First-principles data

Task: estimate the r2SCAN result for trigonal SrYb(OH)2Br2 in #156.
Answer: calculated least direct gap 0.36 eV and calculated band gap with spin-orbit coupling 0.00 eV

Task: estimate the HSE06 result for tetragonal Li2GdHoF8 in #82 (remark: 4f levels left out).
Answer: calculated least direct gap 10.13 eV

Task: estimate the HSE06 result for CuP4Se3Cl in P21/c.
Answer: calculated least direct gap 2.52 eV and calculated band gap with spin-orbit coupling 2.48 eV

Task: estimate the GW (G0W0 from HSE06) result for tetragonal Ba2TiSe2S2 in #139.
Answer: calculated least direct gap 0.81 eV, quasiparticle weight at valence top 0.75 and quasiparticle weight at conduction bottom 0.72

Task: estimate the HSE06 result for trigonal W(PO4)2 in #164.
Answer: calculated least direct gap 3.11 eV, calculated band gap with spin-orbit coupling 3.02 eV and calculated least direct gap with spin-orbit coupling 3.02 eV

Q: What does HSE06 give for rhombohedral magnesium nitride chloride in #166?
A: The calculated least direct gap is 3.65 eV and the calculated band gap with spin-orbit coupling is 3.64 eV.

Q: What does HSE06 give for trigonal Rb2Zr(AsO4)2 in #147?
A: The calculated least direct gap is 6.16 eV and the calculated band gap with spin-orbit coupling is 6.13 eV.

Q: What does HSE06 give for triclinic Rb2CuCoBr6 in #2?
A: The calculated least direct gap is 1.76 eV.